DFT results

1. hexagonal GaN (P63mc) in which Hf substitutes for 1.39% of the Ga (dopant concentration 6.1×10²⁰ cm⁻³), regularly spaced neutral dopants, constrained to the pristine r2SCAN cell, no SO coupling: LAK on r²SCAN geometries (remark: the same calculation in HSE06 missed its lab check) rigid-band optical mass m*_opt along c of the undoped crystal at matched electron density 0.346 m₀, optical effective mass for E ⊥ c (pure host, rigid bands, equal electron count) 0.388 m₀
2. ZnO (P63mc) with As on 2.78% of the Zn sites (1.2×10²¹ cm⁻³), periodic array of neutral dopants, at the undoped r2SCAN lattice, site symmetry m, no spin-orbit coupling: TASK on r²SCAN geometries (remark: the same calculation in HSE06 missed its lab check; another form is close in energy, and other methods may prefer it) rigid-band optical mass m*_opt along c of the undoped crystal at matched electron density 0.447 m₀, optical effective mass for E ⊥ c (pure host, rigid bands, equal electron count) 0.467 m₀
3. InAlP₂ (space group P-4m2) in which Si replaces 3.12% of the Al atoms (3.4×10²⁰ cm⁻³), ordered-alloy model without spin-orbit coupling, periodic arrangement of neutral dopant atoms, undoped bulk r2SCAN cell dimensions: LAK on r²SCAN geometries (remark: the same calculation in HSE06 missed its lab check) rigid-band optical mass m*_opt along c of the undoped crystal at matched electron density 0.331 m₀, optical effective mass for E ⊥ c (pure host, rigid bands, equal electron count) 0.555 m₀
4. 2H-WSe₂ (P63/mmc) substitutionally doped with antimony to 6.7×10²⁰ cm⁻³ (2.08% of the selenium sites), layered bulk crystal, periodic neutral dopants, pristine r2SCAN+rVV10 cell, no SOC: HSE06 on r²SCAN+rVV10 geometries (remark: this method missed its lab check) rigid-band optical effective mass of the undoped host along the c axis at the same hole density 1.18 m₀, hole optical effective mass perpendicular to c from the rigid bands of the pristine host at equal carrier density 0.664 m₀
5. Zn₂SnO₄ (P₄₁₂₂) with 1.56% of the O atoms replaced by F (7.7×10²⁰ cm⁻³), neutral charge state, periodic dopant images, 3 Zn and 1 Sn nearest neighbours, cell held at the pristine r2SCAN lattice, site symmetry 1, SOC neglected: TASK on r²SCAN geometries (remark: the same calculation in HSE06 missed its lab check; another form is close in energy, and other methods may prefer it) rigid-band optical mass m*_opt along c of the undoped crystal at matched electron density 0.421 m₀, optical effective mass for E ⊥ c (pure host, rigid bands, equal electron count) 0.414 m₀
6. InGaZnO4 (R3m) with Ti on 25% of the Zn sites (3.1×10²¹ cm⁻³), crystal with Ga and Zn in separate layers, periodic array of neutral dopants, at the undoped r2SCAN lattice, site symmetry m, no spin-orbit coupling: LAK on r²SCAN geometries (remark: the same calculation in HSE06 missed its lab check; another form is close in energy, and other methods may prefer it) rigid-band optical mass m*_opt along c of the undoped crystal at matched electron density 0.960 m₀, optical effective mass for E ⊥ c (pure host, rigid bands, equal electron count) 0.555 m₀
7. Zn-doped GaAlAs₂ (P-4m2, 1.4×10²¹ cm⁻³, 12.5% of Ga sites substituted), ordered-alloy model without spin-orbit coupling, periodic arrangement of neutral dopant atoms, undoped bulk r2SCAN cell dimensions: LAK on r²SCAN geometries (remark: the same calculation in HSE06 missed its lab check) rigid-band optical effective mass of the undoped host along the c axis at the same hole density 0.527 m₀, hole optical effective mass perpendicular to c from the rigid bands of the pristine host at equal carrier density 0.525 m₀
8. Zn₂SnO₄ (P₄₁₂₂) doped to 1.5×10²¹ cm⁻³ with In on the Zn sublattice (6.25% of sites), periodic neutral impurity centers of point group 2, first coordination shell of 6 O, pristine r2SCAN lattice vectors, non-SOC calculation: TASK on r²SCAN geometries (remark: the same calculation in HSE06 missed its lab check; another form is close in energy, and other methods may prefer it) rigid-band optical mass m*_opt along c of the undoped crystal at matched electron density 0.482 m₀, optical effective mass for E ⊥ c (pure host, rigid bands, equal electron count) 0.489 m₀
9. GaN (space group P63mc) doped with 2.7×10²¹ cm⁻³ Ti (6.25% of the Ga sublattice), neutral dopants repeated periodically, r2SCAN lattice constants of the undoped host, site symmetry m (C_s), SOC neglected: r²SCAN (remark: the same calculation in HSE06 missed its lab check; another form is close in energy, and other methods may prefer it; dopant states pin the Fermi level, so the carrier count is an estimate) rigid-band optical mass m*_opt along c of the undoped crystal at matched electron density 0.280 m₀, optical effective mass for E ⊥ c (pure host, rigid bands, equal electron count) 0.313 m₀
10. wurtzite CdSe (P63mc) with Al on 6.25% of the Cd sites (1.1×10²¹ cm⁻³), periodic array of neutral dopants, at the undoped r2SCAN+rVV10 lattice, no spin-orbit coupling: LAK on r²SCAN geometries (remark: the same calculation in HSE06 missed its lab check) rigid-band optical mass m*_opt along c of the undoped crystal at matched electron density 0.451 m₀, optical effective mass for E ⊥ c (pure host, rigid bands, equal electron count) 0.482 m₀
11. GaAlAs₂ (space group P-4m2) in which Be replaces 3.12% of the Ga atoms (3.4×10²⁰ cm⁻³), ordered-alloy model without spin-orbit coupling, periodic arrangement of neutral dopant atoms, undoped bulk r2SCAN cell dimensions: r²SCAN (remark: the same calculation in HSE06 missed its lab check) rigid-band optical effective mass of the undoped host along the c axis at the same hole density 0.465 m₀, hole optical effective mass perpendicular to c from the rigid bands of the pristine host at equal carrier density 0.469 m₀
12. 2H-MoS2 (P63/mmc) with N on 2.08% of the S sites (7.7×10²⁰ cm⁻³), bulk layered crystal, periodic array of neutral dopants, at the undoped r2SCAN+rVV10 lattice, no spin-orbit coupling: r²SCAN on r²SCAN+rVV10 geometries (remark: the same calculation in HSE06 missed its lab check) rigid-band optical effective mass of the undoped host along the c axis at the same hole density 1.07 m₀, hole optical effective mass perpendicular to c from the rigid bands of the pristine host at equal carrier density 0.781 m₀
13. 2H-MoS₂ (P63/mmc) substitutionally doped with antimony to 3.7×10²⁰ cm⁻³ (1% of the sulfur sites), layered bulk crystal, periodic neutral dopants, pristine r2SCAN+rVV10 cell, no SOC: r²SCAN on r²SCAN+rVV10 geometries (remark: the same calculation in HSE06 missed its lab check) rigid-band optical effective mass of the undoped host along the c axis at the same hole density 0.913 m₀, hole optical effective mass perpendicular to c from the rigid bands of the pristine host at equal carrier density 0.734 m₀
14. Si₃Ge (space group P-4m2) in which In replaces 0.521% of the Si atoms (1.9×10²⁰ cm⁻³), ordered alloy, periodic neutral dopants, site beside 2 Si and 2 Ge, undoped r2SCAN lattice, site symmetry mm2, no SOC: TASK on r²SCAN geometries (remark: the same calculation in HSE06 missed its lab check; another form is close in energy, and other methods may prefer it) rigid-band optical effective mass of the undoped host along the c axis at the same hole density 0.283 m₀, hole optical effective mass perpendicular to c from the rigid bands of the pristine host at equal carrier density 0.288 m₀
15. wurtzite-phase CdS (P6_3mc) with an Cl concentration of 5.5×10²⁰ cm⁻³ (2.78% of the S sites), periodic dopant array, charge state q = 0, cell fixed to the undoped r2SCAN+rVV10 lattice, no SOC: HSE06 on r²SCAN geometries (remark: this method missed its lab check) rigid-band optical mass m*_opt along c of the undoped crystal at matched electron density 0.338 m₀, optical effective mass for E ⊥ c (pure host, rigid bands, equal electron count) 0.370 m₀
16. InAlP₂ (space group P-4m2) in which Be replaces 6.25% of the Al atoms (6.8×10²⁰ cm⁻³), ordered-alloy model without spin-orbit coupling, periodic arrangement of neutral dopant atoms, undoped bulk r2SCAN cell dimensions: r²SCAN (remark: the same calculation in HSE06 missed its lab check) rigid-band optical effective mass of the undoped host along the c axis at the same hole density 0.747 m₀, hole optical effective mass perpendicular to c from the rigid bands of the pristine host at equal carrier density 0.625 m₀